crystal & space group & system & theory & remark & result \\
\hline
BaPd$_3$Au$_2$ & Cmmm & - & r2SCAN & - & formation energy per atom -0.52 eV atom⁻¹ \\
Ho$_2$Ni$_2$Pb & Cmmm & - & r2SCAN & - & formation energy per atom -0.56 eV atom⁻¹ \\
wurtzite-derived Mg2SbN3 & Cmc21 & - & r2SCAN & - & elastic shear modulus 65 GPa; Young's modulus 165 GPa \\
UPtGe & Pnma & - & r2SCAN & - & ρ 13.94 g/cm3; energy above the convex hull of competing phases -95 meV per atom; cohesive energy 5.87 eV atom⁻¹; density of states at the Fermi energy 0.56 per eV per atom \\
Cu$_2$ZnSiSeS$_3$(230) surface & Pc & - & r2SCAN & may be polar & surface energy per unit area 0.47 J m⁻² \\
Ge$_3$Si$_{13}$ & P1 & Cu on the Si site & the study of a defect (r2SCAN, against HSE06's band edges) & - & defect formation energy at mid-gap under the most favorable growth conditions 2.39 eV \\
Cu16Mo7O32Te & I222 & - & r2SCANh & - & formation energy per atom -1.26 eV atom⁻¹ \\
Ga$_{24}$TiGe$_5$O$_{48}$ & P2/m & - & r2SCANh & - & volume per atom 10.8 Å3/atom \\
AgCd$_2$GaS$_4$ & P2 & neutral missing Ag atom, Ag-rich conditions & r2SCAN & - & formation energy E$_f$ 0.69 eV \\
CuAu-ordered Ga$_2$SbAs & - & Te on the As site & a hydrogen-like model (on r2SCAN+rVV10's band mass) & a hydrogen-like estimate & depth of the defect donor level from the conduction band edge (HSE06 hybrid functional) 0.00 eV; deepest defect level from the nearest band edge (HSE06) 0.00 eV \\
GaN & - & interstitial Zn & the study of a defect (r2SCAN, against HSE06's band edges) & - & defect formation energy at mid-gap under the most favorable growth conditions 4.36 eV; midgap interstitial formation energy E$_{form}$ relative to the elemental phase 4.36 eV \\
Mn$_5$Fe(010) surface & Cmmm & - & RPBE & relaxed again to a b axis 16% longer than its try's & DFT-RPBE adsorption energy E$_{ads}$ of H -0.60 eV; *OH adsorption energy ΔE from RPBE -1.02 eV; ΔE(*H) − ΔE(*OH) (GGA-RPBE) 0.42 eV \\
Al$_{48}$Ge$_{11}$SiO$_{96}$ & C2/m & - & r2SCAN & - & net spin moment 0.00 μB/atom \\
Ti$_3$Pd$_2$(110) surface & P4/mmm & - & r2SCAN & - & surface energy per unit area 1.84 J m⁻² \\
Cu$_3$ScSe$_3$(0001) surface & R$\bar{3}$ & - & r2SCAN+rVV10 & about 0.8 eV less on a face of like energy & electron affinity at the semilocal level 4.54 eV; E$_{vac}$ − E$_{VBM}$ (semilocal DFT) 5.55 eV \\
D011 NiAl$_3$ & - & - & r2SCAN & - & rms Fermi velocity 6.90 10⁵ m/s; ħω_p,a 4.62 eV; intraband plasma frequency for b-axis polarisation 5.20 eV; c-axis plasma frequency 4.71 eV \\
HfTaB$_3$(131) surface & Cmcm & - & RPBE & - & DFT-RPBE adsorption energy E$_{ads}$ of O -2.121 eV \\
GdTa$_3$O$_9$ & P2$_1$/m & - & r2SCAN & - & formation energy per atom -3.29 eV atom⁻¹ \\
Ga$_{16}$Al$_{16}$As$_{31}$P & Fmm2 & - & r2SCANh & - & volume per atom 22.6 Å3/atom \\
Pd$_5$B$_2$ & C2/c & - & r2SCAN & - & net spin moment 0.00 μB/atom \\
In28Ga3BO48 & P-1 & - & r2SCAN & - & theoretical energy band gap 1.54 eV \\
Ti$_2$WGa & P4/mmm & - & r2SCAN & - & compression modulus 160 GPa \\
Zn$_2$Ta$_2$O$_7$ & P$\bar{1}$ & - & r2SCAN & - & ρ 7.32 g/cm3; cohesive energy 6.11 eV atom⁻¹ \\
K$_2$TaNiSe$_4$ & C2/c & neutral missing Ta atom & r2SCAN+rVV10 & - & ΔM$_{tot}$ per vacancy -1 Bohr magnetons \\